Calculated properties

Q: What does r2SCAN+SOC give for Hf3ZrMn2 in P4/mmm?
A: The manganese orbital moment m$_{orb}$ for S ∥ c is -0.040 μ_B and the orbital moment μ$_{L}$ of Mn for spins parallel to the a axis is -0.024 μ_B.

Task: estimate the DFT-r2SCAN result for monoclinic LaPt$_{2}$Ge$_{2}$ in P2$_{1}$/c.
Answer: worst-axis resistivity scaling figure of merit ρ$_{0}$ × λ 82.8 ×10⁻¹⁶ Ω m²

Task: estimate the r2SCAN+rVV10 result for tetragonal Ag1 Ca2 N1 Sr1 in P4/mmm.
Answer: E$_{f}$ -0.57 eV per atom

Task: estimate the r2SCAN+rVV10 result for triclinic Br6 Np1 Se4 in P$\bar{1}$.
Answer: energy above hull (E$_{hull}$) 0.0 meV/atom, cohesive energy E$_{c}$ 3.03 eV per atom, ρ$_{calc}$ 4.86 g cm⁻³ and heat of formation with spin-orbit effects included -0.785 eV per atom

Task: estimate the r2SCAN+rVV10 result for triclinic C$_{28}$H$_{37}$N$_{3}$O$_{9}$ in P1.
Answer: average Bader charge of C 0.32 e, average Bader charge of H 0.15 e, average Bader charge of O -1.20 e and average Bader charge of N -1.24 e

Task: estimate the r2SCAN+SOC result for Ni3VSeS3 in R3m.
Answer: magnetocrystalline anisotropy K 0.49 MJ/m³, MAE 0.15 meV per magnetic atom, anisotropy field 5.3 T, magnetic hardness parameter √(K/(μ₀M_s²)) 3.37, upper bound on (BH)_max 11 kJ/m³ and spin magnetization 0.23 T

Task: estimate the DFT-r2SCAN result for orthorhombic Ca2 Pd3 Si5 in Ibam.
Answer: elastic modulus c$_{44}$ 72.3 GPa, elastic modulus c$_{55}$ 37.1 GPa and elastic modulus c$_{66}$ 52.2 GPa

Task: estimate the DFT-r2SCAN result for tetragonal Co2 In1 Np2 in P4/mbm.
Answer: ρ$_{calc}$ 12.1 g cm⁻³

Q: What does r2SCAN+rVV10 give for trigonal P2 Ra3 S8 in P$\bar{3}$m1?
A: The shortest P–S distance is 2.01 angstrom and the shortest Ra–S distance is 3.17 angstrom.

Q: What does r2SCAN+rVV10 give for Sc6GaTe5 in C2/m?
A: The reflectance at 450 nm is 29 %, the reflectance at 550 nm is 31 %, the reflectance at 633 nm is 37 % and the reflectance at 650 nm is 37 %.

Task: estimate the DFT-r2SCAN result for BaRh2SnSb in P4/nmm.
Answer: ⟨V$_{Bader}$⟩(Ba) 24.8 Å³, ⟨V$_{Bader}$⟩(Rh) 22.5 Å³, ⟨V$_{Bader}$⟩(Sn) 22.1 Å³ and ⟨V$_{Bader}$⟩(Sb) 24.2 Å³

Q: What does DFT-HSE06 give for monoclinic Bi2 O5 Ti1 in C2/c?
A: The computed E$_{g}$ is 4.07 eV.

Q: What does r2SCAN shifted to the HSE06 gap give for Sr2WO5 in Pnma?
A: The refractive index n along [100] at λ = 589 nm is 2.07, the refractive index along the b axis at 589 nm is 2.11 and the refractive index n$_{c}$ at 589 nm is 2.10.

Task: estimate the r2SCAN+SOC result for monoclinic KH$_{4}$C$_{2}$PO$_{6}$ in P2$_{1}$.
Answer: spin-orbit-induced spin splitting in the valence band 0.00 meV and CB spin splitting 0.00 meV

Task: estimate the r2SCAN+rVV10 result for orthorhombic Ba1 S4 Y2 in Cmcm.
Answer: elastic modulus c$_{11}$ 128 GPa, elastic modulus c$_{12}$ 43.9 GPa, elastic modulus c$_{13}$ 37.9 GPa, elastic modulus c$_{22}$ 98.5 GPa, elastic modulus c$_{23}$ 55.6 GPa and elastic modulus c$_{33}$ 100 GPa

Task: estimate the r2SCAN+rVV10 result for monoclinic Sb1 Sn1 Te4 in C2/m.
Answer: E$_{f}$ -0.09 eV per atom

Q: What does r2SCAN+rVV10 give for monoclinic C$_{16}$H$_{18}$N$_{4}$S$_{2}$ in P2$_{1}$/c?
A: The mean atomic volume is 9.8 Å3/atom.

Q: What does DFT-r2SCAN give for monoclinic Ca2 In3 Ir2 Mg1 in Cm?
A: The reflectance at 450 nm is 47 %, the reflectance at 550 nm is 51 %, the reflectance at 633 nm is 54 % and the reflectance at 650 nm is 55 %.

Q: What does r2SCAN+U give for monoclinic Ba1 F5 Mo1 in C2/c?
A: The m$_{e}$* along c is 0.44 m_e and the electron effective mass along the b axis is 4.1 m_e.

Task: estimate the DFT-r2SCAN result for tetragonal Au4 Pd5 V1 in P4/mmm.
Answer: G 47.1 GPa, E-modulus 129 GPa, Poisson's ratio σ 0.37, ρ$_{calc}$ 14.4 g cm⁻³, hydrostatic bulk modulus 169 GPa and universal anisotropy index (5G_V/G$_{R}$ + K$_{V}$/K$_{R}$ − 6) 0.91

Task: estimate the r2SCAN+SOC result for tetragonal La1 Li1 Mo2 O8 in I$\bar{4}$.
Answer: spin-orbit-induced spin splitting in the valence band 0.00 meV and CB spin splitting 0.00 meV

Q: What does DFT-r2SCAN give for Pd8PtCu2 in C2/m?
A: The magnetic moment on the platinum atom is 0.18 μ_B.

Task: estimate the r2SCAN+rVV10 result for monoclinic Cr1 O6 Pu1 in C2.
Answer: magnetization M 0.25 μB per atom

Q: What does DFT-r2SCAN give for orthorhombic Ge1 Ru1 Sc1 in Pnma?
A: The unscreened Drude plasma energy is 3.19 eV, the minimum Drude plasma frequency over polarization directions is 2.32 eV, the energy of the lowest plasmon mode is 18.81 eV, the solar absorptivity of the opaque material is 48 %, the visible light transmission (VLT) through a 10 nm film is 24 % and the width of the photon-energy range with hyperbolic dispersion is 0.00 eV.